DFT results

## SrMg₄Pt₂ (space group P4₂/mnm)
r2SCAN meta-GGA results
volume: 21.3 Å³ per atom

## La₂Rh₃ (space group Cmce)
r2SCAN meta-GGA results
mean interband ε2 from 800 to 2500 nm: 39

## PdCrO2 (space group R-3m)
r2SCAN+U results
mean Bader charge (Pd): 0.47 e
mean Bader charge (Cr): 1.86 e
mean Bader charge (O): -1.16 e

## TiPd₆Au (space group P4/mmm)
r2SCAN meta-GGA results
states at Fermi level with spin-orbit coupling: 0.65 per eV per atom

## Cs₂SnPoSe₂ (space group C2/m)
r2SCAN+rVV10 results
mean Bader charge (Cs): 0.79 e
mean Bader charge (Sn): 1.03 e
mean Bader charge (Po): -0.69 e
mean Bader charge (Se): -0.96 e

## Cs₂KLaBr₆ (space group P2₁/c)
r2SCAN+rVV10 results
quadrupole coupling size (K): 0.684 MHz
highest NQR line (K): 0.358 MHz
field gradient Vzz (La): 1.69 ×10²¹ V/m²
field gradient's asymmetry (La): 0.46
quadrupole coupling size (La): 8.42 MHz
highest NQR line (La): 1.77 MHz

## LaAgPb (space group P6₃mc)
r2SCAN meta-GGA results
mean Bader basin volume (La): 24.4 Å³
mean Bader basin volume (Ag): 25.2 Å³
mean Bader basin volume (Pb): 33.2 Å³

## HgGe₄Br₈ (space group C2/m)
r2SCAN+rVV10 results
mean Bader basin volume (Hg): 45.8 Å³
mean Bader basin volume (Ge): 18.1 Å³
mean Bader basin volume (Br): 35.7 Å³